Crystal, Symmetry, Case, Method, Remark, Result
monoclinic ordered Si0.5Ge2.5N4, Pm, -, PBE, doubtful, hole effective mass (harmonic mean over directions) 7.180 m_0
tetragonal HfGeSi2O8, I-4m2, +1% biaxial strain in the (110) plane, PBEsol, -, cell volume per atom 10.2 Å³/atom
orthorhombic ordered GaP0.75As0.25, Pmm2, -, LDA, -, ΔHf -0.38 eV/atom
tetragonal ordered Ge0.25Si0.75O2, P-4m2, at 9 GPa, HSE06@PBE, -, calculated band gap Eg 6.95 eV